Calculated properties

At the r2SCAN + Landauer transport level, the Σ31 (651)[-111] symmetric tilt grain boundary in rock-salt TiN (remark: this method missed its lab check on pure metals' clean boundaries; may not be converged) shows a RA of 0.684 fΩ m², a mean electron reflectivity of 46.4 % and a Landauer conductance per unit area of 0.6784 ×10¹⁵ S/m².

At the B3LYP-D4/C-PCM level, the intermediate in the aqueous cleavage of the Si-O bond of Si(CH3)(OH)2-OSiH3 (a cluster model of a low-k organosilicate) by OH⁻ (3 further explicit waters, etchant at 1 mol/L, associative path; at this point: adduct) shows a Si–O(leaving group) distance of 1.799 Å.

According to LAK + Landauer transport, the CsCl-type RuSi(110)/3.3 O atoms per nm²/CsCl-type RuSi(110) junction (bottom-up layer sequence, 0° between close-packed rows) (remark: the same calculation in r2SCAN missed its lab check on sharp joins of pure metals; an idealized interface; a lower structure may exist) has a RA of 3.32 fΩ m², a mean electron reflectivity of 58.9 % and a Landauer conductance per unit area of 0.1777 ×10¹⁵ S/m².

At the r2SCAN+rVV10 level, the reaction Si-O + NH3 → Si-NH2 + H-O of one molecule with one Si-O bond in phosphosilicate glass (PSG) with P:Si = 1:8 (Si32P4O74 model) (for one representative 1.61 Å Si–O bond, attacked Si coordinated by 4 O, leaving O by 2 Si, Si–O–Si angle 156°) (remark: this method missed its lab check on reaction energies; the glass is a bond-switching model; other bonds change too; the attacked bond doesn't fully break) shows a ΔEr with respect to the isolated gas molecule and the empty glass host (exothermic if < 0) of 0.78 eV.